rev-vdW-DF2 run on bare GaN(10-10), band of the symmetric N-C stretch of CH3 bonded to N (4 modes per cell) at the reacting site after the step Hf(NMe2)4 → Hf(NMe2)3* + NMe2*, 1.0 nm² cell (remark: the product may have lower forms) finished: harmonic wavenumber (intensity-weighted mean) = 906 cm-1
r2SCAN+rVV10 run on amorphous InGaZnO4 with a surface OH density of 6.9 nm⁻², band of the bend of OH bonded to two Zn (the higher in wavenumber of 2 such; one mode per cell) at the reacting site before the step O-H* + Si(OEt)4 → O-Si(OEt)3* + EtOH, 1.2 nm² per periodic cell (remark: such values missed their lab check in r2SCAN+rVV10; one small patch, and a learned potential made the glass) finished: harmonic wavenumber = 723 cm-1, harmonic wavenumber with D in place of H = 550 cm-1
r2SCAN+rVV10 run on β-Si3N4(0001) with 6.0 NH2/nm² and 6.0 NH/nm², band of the scissor of NH2 bonded to Ru and Si (one mode per cell) at the reacting site after the step Ru(chd)(CO)3 → Ru(chd)(CO)2* + CO (chd = 1,3-cyclohexadiene), 1.5 nm² per periodic cell (remark: such values missed their lab check in r2SCAN+rVV10; the product may have lower forms) finished: harmonic wavenumber = 1587 cm-1, harmonic wavenumber with D in place of H = 1168 cm-1
RPBE at r2SCAN's lattice run on Cu2O (Pn-3m), N on O's site next to a vacancy of O, charge 0, Cs but nearly C2v symmetry, local vibrational mode: the 3rd highest of 3 (remark: its lab check passed, but had no case like this; may lie within the host's longitudinal optical band) finished: harmonic wavenumber = 666 cm-1